| crystal | symmetry | method | lowest optical-branch frequency at the BZ center (negative for an imaginary mode) [1/cm] |
|---|---|---|---|
| HfSe2Br2 | C2/m | BEEF-vdW | 50.10 |